DFT results

Crystal & Symmetry & Case & Method & Remark & Heat of formation [eV/atom] \\
\hline
Ba$_4$SrPbN$_2$Bi$_2$ & Cmmm & - & AM05 & - & -0.77 \\
C$_2$H$_6$Cl$_5$SeTa & Cmc2$_1$ & - & rVV10 & - & -0.74 \\
MgCaTeSO$_8$ & P3m1 & - & r2SCAN & - & -1.94 \\
Fe8RuNi & P3m1 & - & PBEsol & - & 0.05 \\
RuSc$_4$ & I4/m & - & PBEsol & - & -0.27 \\
Ni$_5$Ba$_6$O$_{15}$ & R32 & - & optB88-vdW & doubtful: it includes the strain energy of another functional's geometry & -2.15 \\
ZnBH$_5$ & C2/c & - & RPA@r2SCAN & - & 0.06 \\
InCuSr$_2$O$_3$S & P4/nmm & - & MACE-MPA-0 (machine-learned potential) & - & -1.90 \\
Sn$_3$MgO$_4$ & I4mm & - & r2SCAN+D3(BJ) & - & -1.67 \\
Ni$_9$Ir$_2$Cr & P4/mmm & - & LDA & doubtful: it includes the strain energy of another functional's geometry & 0.08 \\
Zn$_4$CdS$_3$Se$_2$ & I-4m2 & - & r2SCAN & - & -0.88 \\
Sn$_2$InAu$_8$ & C2/m & - & r2SCAN & doubtful: it includes the strain energy of another functional's geometry & -0.02 \\
Pt$_4$LaBa & F-43m & - & optPBE-vdW & - & -0.95 \\
Sn$_3$Nb$_2$Se$_{10}$ & C2/m & - & rVV10 & - & -0.47 \\
Zn$_3$MgS$_2$Se$_2$ & Fmm2 & - & PBEsol & - & -0.87 \\
SbSeCl & P6$_3$mc & - & RPA@r2SCAN & - & -0.53 \\
InTi$_3$ & Cmcm & - & PET-OMat-S (machine-learned potential) & - & -0.14 \\
AlCr$_3$ & Pm-3n & - & RPA@r2SCAN & - & -0.06 \\
KNaZnCdBiSb & P3m1 & - & PBEsol & - & -0.25 \\
VNi & P4/mmm & - & r2SCAN & - & -0.18 \\
Ag2Ga2SSe3 & P1 & P1 order with 50% unlike pairs & r2SCAN & - & -0.42 \\
TaW3Se7Te & P3m1 & - & HSE06+D3(BJ) & doubtful: it includes the strain energy of another functional's geometry & -0.59 \\
AuLi$_3$S$_2$ & R32 & - & PBEsol & - & -0.82 \\
ZrHfS$_3$Te & P3m1 & - & HSE06 & doubtful: it includes the strain energy of another functional's geometry & -1.53 \\